Au7Pd2In2 (space group No. 71); optB88-vdW; density of states within about 0.4 eV of the Fermi level 0.315 states/eV per atom
CuCAsS (space group No. 160); PET-OMat-S (machine-learned potential); lowest optical phonon at the zone centre (negative if imaginary) -67.35 cm⁻¹